DFT results

At the HISS level, Ga substituting for As (site 1 of 3) in CuGe3As4 (Pmn21) (1 in 16) shows a DOS within ~0.4 eV of E_F of 0.229 states/eV per atom.

According to DFT-r2SCAN, Bi substituting for Al in NiAs-type aluminium arsenide (P6₃/mmc) (dopant: Bi, 4.17%) has a unit-cell parameter a of 3.777 Å, a length of lattice vector c of 5.994 Å, a ⟨d⟩ from the doped site to its 6 NNs of 2.826 Å and a per-atom volume change ΔV/V_0 of 2.456 %.

At the DFT (LDA) level, vanadium replacing Zn in mercury zinc telluride (Hg₃Zn₂Te₅) (#8) (sublattice concentration 1/6) (remark: doubtful: the moment doesn't fit the electron count, so bands are partly filled on this k-mesh) shows a calculated electronic gap between occupied and empty levels of 0.000 eV.

At the DFT-r2SCAN level, S1 Se1 Te2 Zn4 (#25) shows a calculated width of the largest electronic gap close to E_F of 1.435 eV and a calculated electronic gap between occupied and empty levels of 1.435 eV.

According to DFT-PBEsol, Ge substituting for P (site 4 of 5) in In5GaP5As (P3m1) (1 in 20) (remark: doubtful: the moment doesn't fit the electron count, so bands are partly filled on this k-mesh) has a total magnetization of the cell of 0.556 μ_B and a largest on-site spin moment of 0.097 μ_B.

At the r²SCAN+rVV10 level, Mo(Cd) in chalcopyrite cadmium tin arsenide (#122) (sublattice concentration 1/8) (remark: doubtful: it includes the strain energy of another functional's geometry) shows a substitution energy E_sub of 2.18 eV.

At the DFT-HSE06 level, the (010) surface plane of lithium thallium zinc selenide (LiTlZnSe₂) (#12) (4.1 Å thin film) shows a surface formation energy of 0.26 J/m2.

At the MS-PBEl level, the (11-20) surface plane of Ni-Cu-Al compound NiCu₃Al₆ (#156) (8.2 Å thin film) shows a DOS within ~0.2 eV of E_F of 0.272 states/eV per atom.

According to DFT-r2SCAN, P(Te) in hafnium telluride (Hf₃Te) (#1) (sublattice concentration 1/8) has a DOS within ~0.4 eV of E_F of 0.610 states/eV per atom.

At the vdW-DF-cx level, the Sc-Cu-Sn compound Sc₃Cu₄Sn₂ (#157) shows a DOS within ~0.4 eV of E_F of 0.596 states/eV per atom.

At the DFT (LDA) level, the (10-10) surface of MgYAl (P-62m) (19.0 Å film) shows a work function φ of 3.42 eV.

At the DFT-HSE06 level, antifluorite potassium polonide shows a calculated bandgap energy of 2.30 eV.

According to DFT-PBEsol, the (010) surface of Ta4TiC5 (Immm) (8.8 Å film) has a work function φ of 3.63 eV.

At the DFT-HSE06 level, a neutral Mo-on-V antisite in V3Mo4 (R-3) (28-atom cell) shows a DOS within ~0.4 eV of E_F of 0.531 states/eV per atom.

According to DFT-HSE06, NiAs-type PtSn has a DOS within ~0.4 eV of E_F of 0.260 states/eV per atom.

At the DFT-HSE06 level, the (11-20) surface plane of platinum nickel silicide (PtNi₂Si₄) (#166) (5.5 Å thin film) shows a calculated bandgap energy of 0.00 eV.

According to DFT-r2SCAN, HfBi3 (Cmcm) has a unit-cell parameter a of 4.141 Å, a b of 10.81 Å, a length of lattice vector c of 10.04 Å, a crystal density of 11.91 g/cm³, a mean nearest-neighbour distance of 3.076 Å and a mean nearest-neighbour (NN) distance of bismuth for a coordination number of 3 of 3.123 Å.

According to DFT-r2SCAN, Zr substituting for Pd in PdAl (P213) (1 in 16) has a unit-cell parameter a of 4.911 Å, a ⟨d⟩ from the doped site to its 13 NNs of 2.884 Å and a per-atom volume change ΔV/V_0 of 2.843 %.

At the TASK level, Ti2Ta2AlC3 (P3m1) shows a DOS within ~0.4 eV of E_F of 0.256 states/eV per atom.

At the DFT-r2SCAN level, indium tantalum oxide (In₃TaO₄) (#44) shows a unit-cell parameter a of 6.344 Å, a b of 7.749 Å, a length of lattice vector c of 5.971 Å, a crystal density of 6.669 g/cm³, a mean nearest-neighbour distance of 2.044 Å and a mean nearest-neighbour (NN) distance of tantalum for a coordination number of 4 of 1.889 Å.

At the DFT-r2SCAN level, a neutral Ru-on-Al antisite (site 1 of 2) in TiRu5Al4 (P4/mmm) (40-atom cell, from the pure elements) (remark: doubtful) shows an E_f of 2.25 eV.

According to PET-OMat-S (machine-learned potential), scandium manganese sulfide (Sc₃MnS₄) (#221) has an elastic Debye temperature θ_D of 427.2 K.

According to DFT-PBEsol, neutral V(Rh) in Ti-Rh compound Ti₄Rh₃ (#148) (28-atom simulation cell) has a DOS within ~0.4 eV of E_F of 1.000 states/eV per atom.

At the DFT (LDA) level, zinc silver niobium sulfide (ZnAg₅Nb₂S₈) (#1) (two dopants in close proximity) (remark: doubtful: a missing or small moment may come from starting with too little spin, or none) shows a total magnetization of the cell of 0.000 μ_B and a largest on-site spin moment of 0.000 μ_B.